According to r2SCAN, Sr3ScZn4 (P4/mmm) has a nearest-neighbour Zn–Zn distance of 2.69 Å, a shortest Sc–Zn bond length of 2.94 Å and a shortest Sr–Zn bond length of 3.29 Å.